Calculated properties

Calculations on on Mo(111), the step BHOC(CH3)(CHC(CH3)(O))(a) → acac(a) + BH(a) (acac: acetylacetonate) with rev-vdW-DF2 (remark: the barrier may be too low, as DFT didn't follow the whole path) yield a B-O distance in the transition state (breaking bond) of 2.18 Å, a magnitude of the transition state's imaginary frequency (rigid slab) of 111 cm-1, a net Bader charge on the adsorbate in the transition state of -1.83 e and a zero-point correction to the forward barrier of -0.02 eV.